Ta3CN2 (space group Imm2), 50% unlike-species pairs, Imm2 ordering by SevenNet-l3i5 (machine-learned potential) => ΔHf -0.9 eV atom⁻¹
VWCN (space group R3m) by GGA-PBE => ΔHf -0.3 eV atom⁻¹
HfNiGe2Si2 (space group C2) by r²SCAN => ΔHf 0.0 eV atom⁻¹
VMoS5 (space group I4mm) by GGA-PBE => ΔHf -0.3 eV atom⁻¹
Ba2MnAlF9 (space group P2_1) by PBE+U => ΔHf -3.8 eV atom⁻¹
WSn2NbS8 (space group P3m1) by r2SCAN+rVV10 (remark: doubtful: it includes the strain energy of another functional's geometry) => ΔHf -0.6 eV atom⁻¹
SbGa3Al2N6 (space group Cm) by DFT-LDA (remark: doubtful: it includes the strain energy of another functional's geometry) => ΔHf -0.7 eV atom⁻¹
Ca3Co3Sb4 (space group I-42d) by GGA-PBE => ΔHf -0.4 eV atom⁻¹
Zr6AlSb (space group C2/m) by GGA-PBEsol => ΔHf -0.3 eV atom⁻¹
Cr2Bi (space group I4/mmm) by r²SCAN (remark: doubtful) => ΔHf 1.0 eV atom⁻¹
lithium niobate-type TiFeO3 by GGA-PBE (remark: doubtful: it includes the strain energy of another functional's geometry) => ΔHf -2.2 eV atom⁻¹ [experimental value: TiFeO3 (ilmenite, R-3): formation enthalpy = -1236.6 kJ/mol (298.15 K)]
In2TeSe (space group P3m1) by r²SCAN (remark: doubtful: it includes the strain energy of another functional's geometry) => ΔHf -0.6 eV atom⁻¹